| compound | space group | case | functional | remark | result | lab value |
|---|---|---|---|---|---|---|
| vanadium dioxide(R) | - | (0 0 1) surface, 7.0 Å film | DFT-PBE | - | workfunction 4.70 eV | VO2 (P21/c): work function = 4.81 eV |
| NbMoSSe3 | P3m1 | P substituting for S (next to 3 Nb), 1 in 6 | r2SCAN+D3(BJ) | - | average DOS within approximately ±0.4 eV of the Fermi level 0.359 states/eV per atom | - |
| Ni3Zn2Sn2 | C2/m | - | DFT (LDA) | - | average DOS within approximately ±0.2 eV of the Fermi level 0.445 states/eV per atom | - |
| aluminum tantalate (AlTaO₄) | C2/m | (0 0 1) surface, 12.3 Å film | DFT-PBE | doubtful: it includes the strain energy of another functional's geometry | γ_surf 0.71 J/m² | - |